First-principles data

1. monoclinic Y$_{6}$O$_{10}$ (No. 12): r²SCAN calculated band-gap energy 4.19 eV